First-principles data

At the r²SCAN level, Ca-site Hf in CaCuPtGe2 (I-4m2) (1 in every 5 substituted) shows a density of states within about 0.4 eV of the Fermi energy of 0.405 states/eV per atom.
According to PBEsol, Ca2Zr3O8 (C2/m) has a Voigt–Reuss–Hill shear modulus of 50.15 GPa, a Young's modulus E in the Hill approximation of 132.4 GPa, a Poisson's ratio νH in the Hill approximation of 0.320, a longitudinal acoustic velocity (polycrystalline average) of 6.581 km s⁻¹ and a vt (polycrystal) of 3.384 km s⁻¹.
According to r²SCAN, a neutral Te vacancy (next to 2 Sn and 1 Zr) in ZrSnTe4 (Imma) (24-atom cell) has a mean radial displacement of the defect's first coordination shell (positive outward) of 0.305 Å and a greatest distance moved by any host atom of 0.462 Å.
At the PBEsol level, a (110) film of Ta2W (about 9 Å thick ({611} on the underlying cubic axes), with Mo for the outermost W) shows a mean NN distance of 2.641 Å, a thickness t measured between outermost atomic centres of 8.447 Å and a first-neighbor distance from a substitutional site to the film's host atoms of 2.536 Å.
At the r²SCAN level, the (101) surface of scheelite-type CaMoO4 (I41/a) (14.2 Å film) shows a surface energy γ of 0.67 J/m^2.
According to HSE06, a neutral Se vacancy (next to 1 Cd, 2 Hg and 1 Zn) in CdHgZn2Se4 (Pm) (32-atom cell) has a calculated widest band gap in the vicinity of the Fermi level of 2.014 eV and a calculated energy gap between occupied and unoccupied states of 2.014 eV.
At the r²SCAN level, Ag-site Pd in BaAgIn6 (P4/mmm) (1 in every 4 substituted) (remark: doubtful) shows an energy of substitution of -1.04 eV.
At the r²SCAN+D3(BJ)-ATM level, Br-site Se (site 1 of 4) in CsTlBr4 (P212121) (3.12% Se-doped) shows a total magnetization of the cell of 1 Bohr magnetons and a maximum local spin moment of 0.586 Bohr magnetons.
At the r²SCAN level, In7GaP7As (Pm) shows a lattice parameter along the a axis of 7.188 Å, a lattice constant b of 4.142 Å and a c of 13.63 Å.
At the HSE06 level, GeBi4Te7 (P-3m1) shows a calculated widest band gap in the vicinity of the Fermi level of 0.951 eV and a calculated energy gap between occupied and unoccupied states of 0.951 eV. Measurements on it find a band gap of 0.21 eV (electrical resistivity).
At the PBEsol level, PtIn6 (P4/mmm) shows a density of states within about 0.4 eV of the Fermi energy of 0.469 states/eV per atom.
According to r²SCAN, a neutral Pt vacancy (next to 2 Al, 2 Mo, 2 Nb and 6 Pt) in NbMo2Pt4Al4 (Cm) (33-atom cell, μi = μi(pure element)) has a formation energy E_f of 2.24 eV.